First-principles data

Calculations on the splitting of surface-bound SiBrI into surface-bound SiI and one bromine adatom on the silicon/titanium-terminated (131) face of C54 TiSi$_2$ (a-axis shortest, c-axis longest) with harmonic transition-state theory on optB88-vdW//rev-vdW-DF2 (remark: the same calculation in rev-vdW-DF2 missed its lab check on barriers; further bonds break past the saddle) yield a common logarithm of the rate constant of the back reaction in s⁻¹ per site, at 300 °C and unit coverages of 6.8.
With harmonic transition-state theory on rev-vdW-DF2, we obtain for the MoCl$_4$* + SiI$_3$* → MoCl$_3$* + SiClI$_3$* step on the (110) surface of Mo$_5$Si$_3$ with Si termination (remark: this method missed its lab check on barriers; close to its periodic image, so may depend on the cell's size; the barrier may be far too high, as the path may not begin at the reactant's lowest pose; the path may not begin at the reactant's pose; only an estimate, as no saddle converged; further bonds break past the saddle) a common logarithm of the rate constant of the back reaction in s⁻¹ per site, at 300 °C and unit coverages of -15.4.